At the DFT (LDA) level, wurtzite GaN with La on 33.3% of the cation sites ((0001) film at +3% biaxial strain, one quasi-random Ga32La16N48 cell) (remark: not checked against measurements) shows an electromechanical coupling kt² of 4.3 %.
According to ωB97X-D3(BJ), the gas-phase oxidative-addition TS for Pt(CH3)2(CO) + H2 → PtH2(CH3)2(CO) (S = 1 pathway, step 2 of 2) has a H-H distance (bond that the reaction breaks) of 1.27 Å, a H-H Mayer bond order (bond that the reaction breaks) of 0.25, a Pt-H distance (shorter bond that the reaction forms) of 1.60 Å, a Pt-H Mayer bond order (shorter bond that the reaction forms) of 0.65, a Pt-H distance (longer bond that the reaction forms) of 1.63 Å and a Pt-H Mayer bond order (longer bond that the reaction forms) of 0.66.
At the DFT-r2SCAN level, Ru_Al at the (112) APB in ruthenium aluminide (RuAl) (space group Pm-3m, No. 221) (displacement vector 1/2[11-1], after lateral displacement from the ideal structure) shows a Bader charge of Ru (on the site nearest the fault plane) of -0.88 e, a distance from Ru to its nearest atom (on the site nearest the fault plane) of 2.552 Å, a Bader charge of Ru (far from the fault) of 0.07 e, a distance from Ru to its nearest atom (far from the fault) of 2.589 Å and a relaxation volume (far from the fault) of 2.4 Å³.
According to PBE0-D3(BJ), the gas-phase reaction Sb(OtBu)3 → Sb(OtBu)2 + OtBu has a Sb-O distance to the leaving ligand in the reactant of 1.968 Å, a total Wiberg-Mayer bond order to the leaving ligand of 0.71, a relaxed force constant of the bond that breaks of 280 N/m, a Bader charge on the leaving ligand in the reactant of -0.64 e and an electronic dissociation energy to unrelaxed fragments of 326 kJ/mol.